formula; symmetry; case; functional; remark; result
Ti(N(CH3)2)4* ⟶ Ti(N(CH3)2)3* + N(CH3)2* over Si/Ti-terminated Ti5Si3(0001); -; -; r²SCAN+rVV10//rev-vdW-DF2; "the same calculation in rev-vdW-DF2 missed its lab check; run without spin, with rev-vdW-DF2's change with spin added; the program warned about an electronic state"; "transition-state energy relative to the adsorbed reactant 0.78 eV; TS energy vs. gas-phase reactant -2.81 eV"
Mo(110), with half a layer of O in threefold hollows (2×1); -; one impact of a neutral 50 eV Ar atom, incident along the normal, aimed at a point 0.1 Å from the highest Mo atom, on a line that passes 1.77 Å from O 1.1 Å above the top and 1.78 Å from O 1.1 Å above the top, slab at 0 K, depths below the host's highest atom, negative above it; r²SCAN molecular dynamics; one trajectory, not a mean; "total kinetic energy of the slab atoms after 0.8 fs 0.00 eV; total kinetic energy of the slab atoms after 5 fs 0.00 eV; total kinetic energy of the slab atoms after 9.2 fs 0.00 eV; total kinetic energy of the slab atoms after 13.5 fs 0.11 eV; total kinetic energy of the slab atoms after 18 fs 1.16 eV; total kinetic energy of the slab atoms after 21.3 fs 7.67 eV"
hydroxyl-terminated monoclinic HfO2 (-111) (terminal OH: 2.3 nm⁻², bridging OH: 2.3 nm⁻², H2O: 2.3 nm⁻²); -; "surface O atom (bonded to 3 Hf, and to Sn of the adsorbate; 1.6 Å below the adsorbate-free surface's top heavy atom) beside the adsorbed product of the step O-H* + Sn(NMe2)4 → O-Sn(NMe2)3* + HNMe2, adsorbed at an areal density of 0.76/nm²"; r²SCAN+rVV10; the product may have lower forms; "length of the shortest oxygen–hafnium bond 2.09 angstrom; max. O-Hf bond distance 2.42 angstrom; distance from surface O to the bonded Sn atom of the adsorbate 2.29 angstrom"
zircon (ZrSiO4); -; Y–P defect pair (Y(Zr)–P(Si)), ground-state structure at each charge state q; HSEsol; "the pair may not be bound; its two charges lie on unlike sites or axes; not checked against measurements"; "E(2-/0) - E_VBM 5.99 eV; pressure coefficient of ε(0/-2) − EV 23 meV/GPa; d[EC − ε(0/-2)]/dP 3 meV/GPa"
amorphous In-Ga-Zn-O (In:Ga:Zn = 1:3:2); -; pristine, quenched model 6; HSE06 ΔSCF on r²SCAN geometries; "such values missed their lab check; a learned potential made the glass"; "change in the site-averaged binding-energy spacing ΔEB(O 1s − In 3d) on going from crystalline In2O3 to the sample 0.31 eV; shift of the average ΔBE (O 1s − Ga 2p) from its value in crystalline β-Ga2O3 -0.12 eV; change in the site-averaged binding-energy spacing ΔEB(O 1s − Zn 2p) on going from crystalline ZnO to the sample -0.20 eV"
elementary step Al(CH3O)(CH3)2* → Al(CH3O)(CH3)* + CH3* on the Al-terminated D0₂₃-ZrAl3(110) slab; -; -; harmonic transition-state theory on r²SCAN+rVV10//rev-vdW-DF2; "the same calculation in rev-vdW-DF2 missed its lab check on barriers; no saddle, as the path falls straight to the products"; "log10 kf(200 °C) in s⁻¹ 13.0; log10 kf(300 °C) in s⁻¹ 13.1; log10 kf(400 °C) in s⁻¹ 13.1; log10 of the reverse rate coefficient in s⁻¹ per surface site at 300 °C, for unit coverages of the reacting species 11.8; log10 of the reactive sticking probability at 300 °C 0.0"
Sn interstitial in a-Ta3N5; -; defect charge +4, ensemble average over cells; DD-PBE0 on r²SCAN geometries; "not checked against measurements; a learned potential made the glass"; migration energy barrier to a distance of 10 Å, referenced to the lowest site 5.20 eV
loss of one H atom from adsorbed CH3OH to the Ru(10-15) surface, leaving CH3O* and H*, at a C2H5 precoverage of 5.9 per nm²; -; supercell area of 1.35 nm²; harmonic transition-state theory on rev-vdW-DF2; "this method missed its lab check on clean surfaces' barriers; the layer has a lower arrangement that the search missed; the search may have missed a lower arrangement of the layer"; "log10 kf(200 °C) in s⁻¹ 7.9; log10 kf(300 °C) in s⁻¹ 8.8; log10 kf(400 °C) in s⁻¹ 9.4"
amorphous SiO2 with 4.1 OH per nm²; -; etch step (*O)3Si(OH) + HF(g) → (*O)3SiF + H2O(g) (HF replacing OH), at a site where one Si atom starts bonded to O at 1.60, O at 1.63, O at 1.64, O at 1.64 Å, 1.45 nm² cell; RPBE//r²SCAN+rVV10; "r2SCAN+rVV10 missed its lab check on barriers; one patch of a glass that a learned potential made; one site of one small amorphous model; the surface is metastable, as it has a lower form"; Ea from the adsorbed state 1.31 eV
amorphous InGaZnO4; -; "metal with a share of the trapped electrons at an O vacancy holding one H (charge -1; with two electrons trapped on metals)"; r2SCAN meta-GGA; "such values missed their lab check, which had only other elements; a learned potential made the glass; most sites may ionize in a larger cell; some sites aren't minima in HSE06; some sites include a lasting rearrangement of the glass; most sites are probably less stable than at charge +1"; "absolute value of C_Q(¹¹⁵In), averaged over 50 In-occupied sites 275 MHz; smallest ¹¹⁵In NMR quadrupolar coupling magnitude C_Q among 50 sites where the atom in question is indium 75 MHz; ¹¹⁵In C_Q magnitude (max. of 50 In sites) 530 MHz; 1σ width of the distribution of indium-115 quadrupolar coupling (C_Q) magnitudes over 50 In sites 101 MHz; mean magnitude of the ¹¹⁵In quadrupolar coupling constant C_Q over the 14 sites coordinated by 3 O 348 MHz; mean magnitude of the ¹¹⁵In quadrupolar coupling constant C_Q over the 22 sites coordinated by 4 O 251 MHz"
theta-aluminium oxide; -; Mg–Hf defect pair (Mg(Al)–Hf(Al)), charge +1, spin 1/2, on the Al site with 6 O at a mean 1.93 Å and the Al site with 6 O at a mean 1.93 Å, about C1 symmetry, nucleus: Al with 4 O at 1.73 to 1.83 Å, 1.83 Å from the atom with the most spin; r²SCAN on HSE06 geometries; HSE06, which gave the structure, may spread the hole too far; "²⁷Al quadrupolar coupling constant 8.51 MHz; net spin within the atom's Voronoi cell -0.005 electrons"
diamond cubic Si; Fd-3m; Sn on Si's site next to interstitial N, net spin 1 μB at charge 0 and 0 μB at charge -1, in a metastable form at charge 0; r2SCAN meta-GGA; this method missed its lab check; "E(1-/0) - E_VBM 0.77 eV; E_CBM - E(1-/0) 0.00 eV"